crystal, case, theory, remark, result
surface reaction Ir(acac)3(ads) → Ir(acac)2(ads) + acac(ads) on Ir(211) at an initial H coverage of 5.5 nm⁻², "1.82 nm² cell, acac: acetylacetonate", optB88-vdW//rev-vdW-DF2, the same calculation in rev-vdW-DF2 missed its lab check on clean surfaces' barriers; DFT didn't follow the whole path, activation energy (Ea) relative to the adsorbed reactant state 1.21 eV
ligand dissociation Al(acac)(CH₃)₂* → Al(acac)(CH₃)* + CH₃* on the Mo(321) surface, acac: acetylacetonate, rev-vdW-DF2, this method missed its lab check, activation energy (Ea) relative to the adsorbed reactant state 0.16 eV; ETS relative to the gas-phase reactant -3.43 eV
N₂O(ads) → NO(ads) + N(ads) on acetylacetonate-covered Rh(111) (1.9 ligands/nm²), "1.57 nm² cell, acac: acetylacetonate", RPBE//rev-vdW-DF2, "the reactant is unbound in this method, so this means little", activation energy (Ea) relative to the adsorbed reactant state 0.33 eV
RuF₅(ads) → RuF₄(ads) + F(ads) on Ru(0001) at a C₂H₅ precoverage of 4.9 nm⁻², slab cell with a surface area of 1.02 nm², optB88-vdW//rev-vdW-DF2, "the same calculation in rev-vdW-DF2 missed its lab check on clean surfaces' barriers; the layer rearranges into a higher form than its reference, and a lower one may exist; the layer has a lower arrangement that the search missed; the search may have missed a lower arrangement of the layer; further bonds break past the saddle", activation energy (Ea) relative to the adsorbed reactant state 0.23 eV